formula  case  method  remark  result
amorphous oxide of In and Zn in the atomic ratio 1:1  O vacancy (charge +1; the missing O was bonded to 2 In and 1 Zn; nearest metals In at 2.0 Å, Zn at 2.1 Å, In at 2.2 Å, In at 3.1 Å and In at 3.3 Å)  LAK on r2SCAN geometries  not checked against measurements; a learned potential made the glass; it may ionize in a larger cell; this form is never the stable one in HSE06  rms width of the whole ESR spectrum from In, Ga and H hyperfine coupling 343.5 mT; standard deviation of the full EPR spectrum due to In, Ga and H hyperfine splittings excluding the largest-contributing nucleus 17.1 mT; participation ratio (PR) of the spin density as a fraction of a roughly 160-atom cell 0.046
model SiOCH: methylated a-SiO2, 2.8 Si-CH3 nm⁻², 1.4 OH nm⁻²  ethanethiol adsorbed, 1.45 nm² cell  transition-state theory on HSE06-D3(BJ)//r2SCAN+rVV10  not checked against measurements; one patch of a glass that a learned potential made; the slab may have a lower form  Arrhenius activation energy E_a,des for desorption of the intact molecule, T = 250 °C 0.59 eV; base-10 logarithm of the rate constant for desorption of the intact molecule in s⁻¹ at 150 °C 8.9; base-10 logarithm of the rate constant for desorption of the intact molecule in s⁻¹ at 250 °C 10.3; base-10 logarithm of the rate constant for desorption of the intact molecule in s⁻¹ at 350 °C 11.2; base-10 logarithm of the rate constant for desorption of the intact molecule in s⁻¹ at 450 °C 11.8
reaction Ru(acac)2(CO)2* → Ru(acac)(CO)2* + acac* on Ru/Si-terminated CsCl-type RuSi(110)  acac: acetylacetonate  rev-vdW-DF2  DFT didn't follow the whole path  transition-state Ru–O bond length for the bond being broken 2.15 Å; ν_imag of the transition state (magnitude, slab frozen) 80 cm-1; net adsorbate charge at the transition state from Bader analysis -1.15 e; ZPE correction to E_a,fwd -0.10 eV
gaseous BCl3(AsH3)  name: (arsine)trichloroboron  ωB97M-V//ωB97X-D3(BJ)  not checked against measurements; DFT may falsely share the charge between the ion's pieces  adiabatic ionisation energy (cation relaxes to weakly associated fragments) 9.10 eV